Simulation summary

TiO2 in the rutile structure with Ti partially replaced by Mg and W (1 and 1, respectively, in 8 formula units), stress-free P1 cell, most stable atomic arrangement found, axes from the ideal rutile unit cell (a ≤ b) by LDA (remark: not checked against measurements; the cell is polar, so this may be a frozen ferroelectric's response; undoped rutile TiO2 comes out much too soft; includes local shifts around the defects) => polarization P from ionic displacements and formal charges 10.0 μC cm⁻²